r2SCAN+D3(BJ)-ATM predicts that the (11-20) surface of Ba2PtGa (space group R3m) (6.7 Å film) has an average DOS within approximately ±0.2 eV of the Fermi level of 1.058 states/eV per atom.

PBEsol predicts that the (10-11) face of Fe<sub>2</sub>Co<sub>3</sub> (space group R-3m, rhombohedral) (6.4 Å thick layer) (remark: not the ground state) has a work function of 4.64 eV.

r2SCAN gives the (11-20) face of Co<sub>3</sub>Ag<sub>3</sub>Cu (space group R3m, rhombohedral) (4.0 Å thick layer) a work function of 4.25 eV.

LDA predicts that the (110) surface of ZrCuGa (space group F-43m) (8.4 Å film) (remark: doubtful: it includes the strain energy of another functional's geometry) has a surface formation energy of 2.20 J m-2.

AM05 predicts that Si substituting for Pd in PdIn (space group Pm-3m) (1 in 16) (remark: doubtful: it includes the strain energy of another functional's geometry) has a substitutional energy of 2.30 eV.

PET-OMAD-S (machine-learned potential) gives Sc8C2N2SeS3 (space group C2/m) a bulk elastic modulus of 132 GPa.

r2SCAN gives Ag<sub>2</sub>Cu<sub>5</sub>Al<sub>5</sub> (space group P3m1, trigonal) an average DOS within approximately ±0.4 eV of the Fermi level of 0.308 states/eV per atom.

N12 gives a substitutional Zn impurity at the Rh site (Zn<sub>Rh</sub>) in ZrRhPdNi (space group Pmmm, orthorhombic) (1 in every 8 substituted) an average DOS within approximately ±0.4 eV of the Fermi level of 0.676 states/eV per atom and a highest spin moment of any atom of 0.000 μ_B.

PBEsol predicts that AgO (space group P42/mmc) has a bulk elastic modulus of 122 GPa.

r2SCAN gives a (100) film of CaAgCuSi<sub>2</sub> (roughly 8 Å in thickness, outermost Ag sites occupied by Pd) a calculated energy band gap of 0.00 eV.

r2SCAN predicts that a neutral Al antisite on the Cu site (Al<sub>Cu</sub>) (next to 5 Al and 3 Ni) in Pt<sub>2</sub>NiCu<sub>2</sub>Al<sub>7</sub> (space group Cm, monoclinic) (36-atom supercell) (remark: doubtful) has an average DOS within approximately ±0.4 eV of the Fermi level of 0.414 states/eV per atom.

BEEF-vdW predicts that a substitutional Ga impurity at the Zn site (Ga<sub>Zn</sub>) (next to 1 Ni and 2 Zn) in La<sub>2</sub>NiZn<sub>3</sub> (space group Pmm2, orthorhombic) (1 in every 12 substituted) has an average DOS within approximately ±0.4 eV of the Fermi level of 0.892 states/eV per atom.

r2SCAN+SOC gives a neutral Ga vacancy (5-fold site) in Hf3Cu6Ga5 (space group C2/m) (28-atom cell) an average DOS within approximately ±0.4 eV of the Fermi level of 0.420 states/eV per atom.

PBEsol gives Au<sub>4</sub>Ag<sub>4</sub>GaSn (space group C2, monoclinic) a formation enthalpy of -0.09 eV/atom.

PBEsol predicts that a neutral Si antisite on the Sn site (Si<sub>Sn</sub>) in SnSi<sub>5</sub> (space group Cmc2<sub>1</sub>, orthorhombic) (Si-rich limit, 36-atom supercell) has an energy of formation of 0.61 eV.

PBEsol gives a neutral Hg self-interstitial (Hg<sub>i</sub>) in MgHg<sub>3</sub>Se<sub>2</sub>Te<sub>2</sub> (space group Cmm2, orthorhombic) (32-site supercell, all Δμ = 0 relative to the elemental phases) (remark: doubtful) an energy of formation of 1.23 eV.